First-principles data

| Crystal | Space group | Case | Theory | Remark | Result |
|---|---|---|---|---|---|
| HfO2 | Pca21, #29 | H_{i}-Sc_{Hf}, charge -1, spin 1/2, about C1 symmetry, nucleus: Hf with 7 O at 2.03 to 2.27 Å, 4.71 Å from the atom with the most spin | hybrid DFT (HSE06) | this charge is never the stable one; the electron may be partly the host's own | ∫(ρ↑ − ρ↓) dV over the atom's Voronoi cell 0.006 electrons; s-orbital spin population in the atom's PAW sphere 0.001 electrons; d-projected spin magnetization within the atom's PAW sphere 0.006 electrons |
| 4H-SiC | P63mc | interstitial Pt, 4H polytype, charge -1, spin 1/2, about C1 symmetry, nucleus: Si with 4 C at 1.79 to 1.90 Å, 2.75 Å from the atom with the most spin | DD-PBE0 on HSE06 geometries | - | ∫(ρ↑ − ρ↓) dV over the atom's Voronoi cell 0.043 electrons |